Within r2SCAN, a Ti–O defect pair (Ti_Si–O_i) in 4H-SiC (4H, q = 0, C site (4 × Si at 1.88–1.90 Å) + Si site (4 × C at 1.88–1.89 Å)) (remark: such values missed their lab check) is found to have an initial-state E_B(defective) − E_B(pristine) for Si 2p, averaged over 2 atoms 2.9 Å from the defect center of 0.03 eV, a C 1s E_B(defective) − E_B(pristine) in the initial-state picture for an atom 3.3 Å from the defect centre of 0.20 eV, an initial-state E_B(defective) − E_B(pristine) for C 1s, averaged over 2 atoms 3.6 Å from the defect center of 0.12 eV and an initial-state E_B(defective) − E_B(pristine) for Si 2p, averaged over 2 atoms 3.7 Å from the defect center of -0.04 eV.